Ga2Li2Se3S [C2] / HSE06 / density ρ: 3.893 g/cm3 / mean NN distance: 2.376 Å / cell length a: 12.11 Å / b: 5.828 Å / cell parameter along the c axis: 5.764 Å / β (conventional cell): 117.7 degrees